First-principles data

Crystal; Space group; Theory; Modulus of rigidity [GPa]; Young's modulus [GPa]
intermetallic Ni5Pt2; C2/m, monoclinic; r²SCAN; 91; 240
nickel gallium arsenide (Ni7GaAs2); I4/mmm, tetragonal; r²SCAN; 69; 183
Zr4BN3; Pm-3m, cubic; r²SCAN; 160; 390
intermetallic FeRh3Al4; P4/mmm, tetragonal; r²SCAN; 111; 279
KSn(C2O4)F; P21/c; r2SCAN+rVV10; 12; 30
intermetallic Y2Cd; I4/mmm, tetragonal; r²SCAN; 29; 74
barium lutetium zinc oxide (BaLu2ZnO5); Pnma, orthorhombic; r²SCAN; 73; 188
CsBiGeS4; P21/c, monoclinic; r2SCAN+rVV10; 13; 33
Ag2HgGeTe3Se; Cm, monoclinic; r2SCAN+rVV10; 12; 32
lutetium molybdenum oxide (LuMoO4); C2/c, monoclinic; r2SCAN+rVV10; 79; 208
yttrium telluride (Y3Te4); Pbam, orthorhombic; r2SCAN+rVV10; 27; 66
Sr7MgAl12O24Se2; R3m, rhombohedral; r²SCAN; 34; 89